Computed values

According to HSE06 ΔSCF on r²SCAN+rVV10 geometries, a C atom (bonded to 2 O, and to O and Hf of the surface) of intact adsorbed CO2 on clean monoclinic HfO₂(1̄11) slab (coverage = 0.76/nm2) (remark: its lab check passed, but had no case like this; less sure, as electrons probably drifted into a level that the hole pulls down) has a binding energy E_b of the carbon 1s level with respect to the vacuum level of the surface without adsorbates (calibrated to one measured line) of 295.11 eV.
At the r²SCAN ΔSCF on r²SCAN+rVV10 geometries level, a C atom (bonded to H and 2 C, and to Mo of the surface; C-C 1.43 to 1.45 Å, C-surface Mo 2.58 Å) of intact adsorbed aniline on clean Mo(110) (coverage = 0.89/nm2) (remark: its lab check passed, but had no case like this) shows a C 1s core-electron binding energy (CEBE) from E_F on a scale anchored to one measured line of 284.63 eV.
According to r²SCAN ΔSCF on r²SCAN+rVV10 geometries, a C atom (in CHCl3MoO2; bonded to H and 2 O) of the adsorbed product of the step O-MoCl4* + HCOOH → O-MoCl3(O2CH)* + HCl (earlier: MoCl5 binds at O-H and loses Cl as HCl) on α-cristobalite SiO₂(101) surface with 4.9 single silanol groups per nm² (coverage = 0.61/nm2) (remark: its lab check passed, but had no case like this; the product may have lower forms; less sure, as electrons probably drifted into a level that the hole pulls down) has a binding energy E_b of the carbon 1s level with respect to the vacuum level of the surface without adsorbates (calibrated to one measured line) of 294.88 eV.
At the r²SCAN ΔSCF on r²SCAN+rVV10 geometries level, a C atom (bonded to 2 O and C) of intact adsorbed tBuCOOH on amorphous Al2O3 with 7.2 OH per nm² (coverage 0.90 per nm²) (remark: one small patch, and a learned potential made the glass; the surface is metastable, as it has a lower form; less sure, as electrons probably drifted into a level that the hole pulls down) shows a binding energy E_b of the carbon 1s level with respect to the vacuum level of the surface without adsorbates (calibrated to one measured line) of 294.72 eV.
At the r²SCAN ΔSCF on r²SCAN+rVV10 geometries level, a C atom (bonded to 2 H and 2 C) of intact adsorbed EtCOOH on bare NiSi(010), in the setting Pnma, whose b is the shortest axis (coverage 0.89 per nm²) (remark: its lab check passed, but had no case like this; the thin slab distorts; the surface is metastable, as it has a lower form; at best metastable, as a reacted form is lower; a bond of the surface opens) shows a C 1s core-electron binding energy (CEBE) from E_F on a scale anchored to one measured line of 284.72 eV.
At the PBEsol ΔSCF on r²SCAN+rVV10 geometries level, a C atom (bonded to 3 H and C) of intact adsorbed BuSH on Ru(0001) slab with an ordered (2×2) overlayer of O adatoms in threefold hcp positions (¼ monolayer) (coverage = 0.99/nm2) (remark: its lab check passed, but had no case like this) shows a C 1s core-electron binding energy (CEBE) from E_F on a scale anchored to one measured line of 284.19 eV.
According to r²SCAN ΔSCF on r²SCAN+rVV10 geometries, a C atom (in a molecule with no bond to the surface; bonded to H and 2 O) of intact adsorbed HCOOH on amorphous Si₃N₄ slab terminated by NH₂ (4.3 nm⁻²) and NH (4.3 nm⁻²) (coverage = 0.86/nm2) (remark: its lab check passed, but had no case like this; one small patch, and a learned potential made the glass; the surface is metastable, as it has a lower form; less sure, as electrons probably drifted into a level that the hole pulls down) has a binding energy E_b of the carbon 1s level with respect to the vacuum level of the surface without adsorbates (calibrated to one measured line) of 292.96 eV.
According to RPBE ΔSCF on r²SCAN+rVV10 geometries, a C atom (bonded to 3 C and Ru; C-C 1.45 to 1.51 Å, C-Ru 2.29 Å) of intact adsorbed Ru(EtCp)2 on clean Rh(111) (coverage = 1.01/nm2) (remark: its lab check passed, but had no case like this; partly dissociated, with a bond stretched by over 18%) has a C 1s core-electron binding energy (CEBE) from E_F on a scale anchored to one measured line of 283.98 eV.